DFT results

CrUMoO₆ (#163) by r2SCAN+U => sizes of spin moments (with spin-orbit coupling, Cr) 2.42 μB, sizes of spin moments (with spin-orbit coupling, U) 0.25 μB, sizes of spin moments (with spin-orbit coupling, Mo) 1.78 μB, net spin moment (with spin-orbit coupling) 5.98 μB per formula unit
CoRh₆Ir (#123) by HSE06 => calculated band gap 0.00 eV
LaAg₈In₃ (#156) by r2SCAN => volume 20.6 Å³ per atom
Au₃AlBi₂ (#6) by r2SCAN => shear modulus 21.3 GPa, Young's modulus 58.5 GPa, Poisson ratio 0.37, density 13 g/cm³, hydrostatic bulk modulus 76.0 GPa, universal anisotropy index 1.5
Na₂TlIn₃I₆ (#12) by r2SCAN+rVV10 => electrons per atom (filled shells, Tl 6s) 2.0, band centre from the valence band top (filled shells, Tl 6s) -4.72 eV, electrons per atom (filled shells, Tl 6p) 1.0, electrons per atom (filled shells, In 5s) 2.0, band centre from the valence band top (filled shells, In 5s) -3.08 eV, electrons per atom (filled shells, In 5p) 1.0
La₂Rh₃ZnSi₄ (#115) by r2SCAN => nearest neighbours (Rh–Si) 2.43 Å, nearest neighbours (Zn–Si) 2.51 Å, nearest neighbours (La–Si) 3.21 Å
Cu₂MgSnTe₄ (#82) by r2SCAN => r2SCAN gap without the coupling 0.22 eV
C₁₅H₁₈N₂O (#1) by r2SCAN+rVV10 => electron mass (at 4° from a) 1.7 m_e, electron mass (at 5° from b) 1.9 m_e